When Mg on one top-plane N site of the N-terminated ε-TaN(10-11) surface (Mg moves off-site on relaxation) is calculated with rev-vdW-DF2, the Mg height above the topmost atoms of the clean surface is 1.10 Å, the Mg displacement from the ideal lattice site is 1.82 Å, the shortest d(Mg–N) is 2.28 Å, the shortest d(Mg–Ta) is 2.89 Å, the net Bader charge of Mg is 0.90 e and the maximum host-atom displacement is 0.13 Å. When substitutional Mg at the Si site 2.1 Å below the Sc-terminated ScSi(010) surface (unit-cell axes c < a < b) is calculated with rev-vdW-DF2, the Mg height above the topmost atoms of the clean surface is -2.08 Å, the Mg displacement from the ideal lattice site is 0.01 Å, the shortest d(Mg–Si) is 2.61 Å, the shortest d(Mg–Sc) is 2.85 Å, the net Bader charge of Mg is 0.31 e and the maximum host-atom displacement is 0.15 Å.